DFT results

Ag2MgSiO4 (I-4) by DD-RSH-CAM => theoretical energy band gap 3.7 eV
MoOBr4 (I4) by rev-vdW-DF2 => mean atomic volume 26 Å³/atom
ScPd2Sb (Fm-3m) by PBEsol+SOC => mean atomic volume 17 Å³/atom
EuNiPb3 (I4mm) by PET-OMat-S (machine-learned potential) => enthalpy of formation -0.2 eV/atom
Mo2CrRuN4 (P3m1), P3m1 order with 9% unlike pairs by DFT (r2SCAN) => average DOS within approximately ±0.4 eV of the Fermi level 0.624 states/eV per atom, ΔE relative to the P-3m1 ordered structure (18% unlike pairs) 76.42 meV/atom
Ba3CaHf2O8 (P-3m1) by MACE-MPA-0 (machine-learned potential) => enthalpy of formation -3.2 eV/atom
In5GaSe6 (Cm) by PET-OMAD-S+D3(BJ) (machine-learned potential) => lowest q = 0 optical phonon frequency ν_opt (minus sign if imaginary) 36.05 cm^-1
Cu2ZnGeTe3Se (P1), P1 order with 42% unlike pairs by SevenNet-l3i5 (machine-learned potential) => enthalpy of formation -0.2 eV/atom
Rb2GeBr3Cl2I (Cm), ordering with Cm symmetry, 60% of pairs unlike by PBE0 => theoretical energy band gap 2.3 eV
Ga4Al2As3Sb3 (P3m1) by MACE-MPA-0 (machine-learned potential) => elastic stiffness coefficient c44 22.83 GPa, Poisson's ratio (Hill) 0.290, hardness (Vickers, empirical estimate) 3.911 GPa, longitudinal wave speed cL in a polycrystal 4.279 km s⁻¹, transverse elastic wave velocity in the polycrystal 2.325 km s⁻¹, Debye temperature ΘD from the average sound velocity 258.5 K
CaSrSTe (R3m) by DFT (r2SCAN) => Debye temperature ΘD from the average sound velocity 288.9 K
Ta2Pd2GeSi (Pmc2_1) by PET-OMat-S (machine-learned potential) => Hill-averaged shear modulus GH 66.93 GPa, isotropic Young's modulus in the Voigt–Reuss–Hill (VRH) scheme 179.5 GPa, Poisson's ratio (Hill) 0.341, longitudinal wave speed cL in a polycrystal 4.814 km s⁻¹, transverse elastic wave velocity in the polycrystal 2.365 km s⁻¹, Debye temperature ΘD from the average sound velocity 316.3 K
LaZrCo2Ge2 (P-3m1) by MACE-MPA-0 (machine-learned potential) => mean atomic volume 19 Å³/atom
HfPd2Te3Se3 (P3m1) by DFT (PBEsol) => enthalpy of formation -0.6 eV/atom
BiCrCl6 (C2), parallel spin alignment by HISS => maximum atom-resolved spin moment 2.798 Bohr magnetons
C10H6As4Te4 (Fmmm) by rVV10 => enthalpy of formation 0.4 eV/atom